Computed values

CdTe, (10-10) film, about 12 Å thick, with S for the outermost Te | HSE06@PBE | theoretical minimum direct band gap: 1.778 eV
ZnTe in F-43m, (110) surface, 10.9 Å film | DFT-PBEsol | theoretical minimum direct band gap: 1.610 eV; vs measured: bulk ZnTe (F-43m): band gap = 2.2 eV (approximate)